* Si-terminated NbSi2(10-12) with subsurface interstitial S, 1.0 S nm⁻², minimum-energy subsurface site no deeper than 2.15 Å: r2SCAN+rVV10 on rescaled rev-vdW-DF2 geometries (remark: the same calculation in rev-vdW-DF2 missed its lab check on pure metals; a host atom moved far off its site; metastable, as a structure with a displaced host atom lies over 1 eV lower) absorption energy (S taken from gaseous H2S minus H2, negative if exothermic) 3.17 eV, energy relative to S on the surface 5.36 eV
* N absorbed interstitially just beneath the TiSi(210) surface with Si/Ti termination, axes b < c < a, 1.0 N atoms/nm², most stable site up to 2.15 Å deep: r2SCAN+rVV10 on rescaled rev-vdW-DF2 geometries (remark: the same calculation in rev-vdW-DF2 missed its lab check on pure metals) absorption energy (N taken from gaseous NH3 minus 3/2 H2, negative if exothermic) 0.32 eV, energy relative to N on the surface 0.61 eV
* subsurface interstitial B under the stepped Ru(10-15) surface, 1.0 B atoms/nm², most stable site up to 2.15 Å deep: r2SCAN+rVV10 on rescaled rev-vdW-DF2 geometries (remark: the same calculation in rev-vdW-DF2 missed its lab check on pure metals) absorption energy (B taken from gaseous BH3 minus 3/2 H2, negative if exothermic) -0.90 eV, energy relative to B on the surface 1.05 eV
* subsurface interstitial C beneath the ferromagnetic Ni(111) surface, energetically most favourable site 2.15–4.3 Å into the slab, at 2.1 C atoms per square nanometre: BEEF-vdW on rescaled rev-vdW-DF2 geometries (remark: the same calculation in rev-vdW-DF2 missed its lab check on pure metals) absorption energy (C taken from gaseous CH4 minus 2 H2, negative if exothermic) 2.02 eV, energy relative to C on the surface -0.21 eV
* interstitial F beneath the Si-terminated (10-11) surface of hexagonal MoSi2, 1.4 F nm⁻², minimum-energy subsurface site no deeper than 2.15 Å: r2SCAN+rVV10 on rescaled rev-vdW-DF2 geometries (remark: the same calculation in rev-vdW-DF2 missed its lab check on pure metals) absorption energy (F taken from gaseous HF minus ½ H2, negative if exothermic) 3.31 eV, energy relative to F on the surface 4.65 eV
* subsurface interstitial P under the Si-terminated PtSi(011) surface, axes b < a < c, 1.3 P atoms/nm², most stable site up to 2.37 Å deep: rev-vdW-DF2 (remark: this method missed its lab check on pure metals; metastable, as a structure with a displaced host atom lies over 1 eV lower) absorption energy (P taken from gaseous PH3 minus 3/2 H2, negative if exothermic) 2.22 eV, energy relative to P on the surface 2.50 eV
* subsurface interstitial C under the Mo(100) surface, 1.3 C atoms/nm², most stable site up to 2.15 Å deep: RPBE on rescaled rev-vdW-DF2 geometries (remark: the same calculation in rev-vdW-DF2 missed its lab check on pure metals) absorption energy (C taken from gaseous CH4 minus 2 H2, negative if exothermic) 1.87 eV, energy relative to C on the surface 1.75 eV